DFT results

HfZrO4 (I41/a), (110) surface, 5.4 Å film by DFT (PBEsol) => calculated band gap Eg 2.90 eV